First-principles data

DFT (PBEsol) predicts that ordered Cd0.5Hg0.5S0.5Te0.5 (P3m1, trigonal) (uniaxial strain ε = -1.2% along [0001]) has a unit-cell parameter a of 4.372 angstrom, a c of 7.082 angstrom, a theoretical density of 6.696 g/cm3, a mean NN distance of 2.611 angstrom, a shortest bond length from Te to its first coordination sphere of 2.758 angstrom and a longest Te bond length in the first coordination shell of 2.808 angstrom.
DFT (PBEsol) gives a sheet of GeSnS2Se2 (+2.4% biaxial strain in its plane) a hole effective mass (harmonic mean over directions) of 0.373 m₀, a strain energy per atom of 11.67 meV atom⁻¹ and a mean in-plane stress (σ_xx + σ_yy)/2 (negative in compression) of 2.054 N/m.
DFT (PBEsol) predicts that ordered In0.5Ga0.5P0.75Sb0.25 (Amm2, orthorhombic) (ordered Pm structure) has an atomic volume of 25 Å³ per atom.
RPBE gives Ti6GaAs (P-6m2, hexagonal) ((0001)-plane biaxial strain: +1%) an electronic density of states near the Fermi level (within about 0.2 eV) of 0.893 states/eV per atom.
DFT (PBEsol) predicts that VWGe2Si2 (P4/mmm) (-2% biaxial strain in the (001) plane) has an atomic volume of 13 Å³ per atom.
DFT (PBEsol) gives ScFeGe (P-62m) (no spin) (remark: doubtful: it includes the strain energy of another functional's geometry) an energy relative to the ferromagnetically initialized state of 49.48 meV per Fe atom.
PBEsol+SOC predicts that a sheet of YF has an electronic density of states near the Fermi level (within about 0.2 eV) of 1.717 states/eV per atom.
revPBE gives chalcopyrite magnesium silicon nitride an atomic volume of 11 Å³ per atom.
DFT (r2SCAN) gives a nanosheet of FeTaSe4 (uniaxial Δa/a_0 = +3.6%, with a the shortest lattice vector) a work function of 5.1 eV.
MACE-MPA-0 (machine-learned potential) gives W4Ti3 (I4mm, tetragonal) an atomic volume of 16 Å³ per atom.
r2SCAN+D3(BJ) predicts that Ga5Al3Se8 (P3m1) (+2% biaxial strain in the (0001) plane) has an electron band mass of 0.53 m₀.
AM05 predicts that In4O4SeS (P-6m2) (+0.5% biaxial strain in the (0001) plane) has an atomic volume of 16 Å³ per atom.